Simulation summary

* PtS2(1L)/Al2Te3(1L) stack (polar Al2Te3, α-In2Se3 prototype), 2×2 on √3×√3R30° supercell, mismatch taken by the polar layer, difference toward-PtS2 minus away-from-PtS2 dipole: HSE06 on r²SCAN+rVV10 geometries (remark: not checked against measurements) change in the conduction band offset (PtS2's edge minus the polar layer's) -1.484 eV, change in the mean electrostatic potential at PtS2's atoms relative to the polar layer's 1.410 V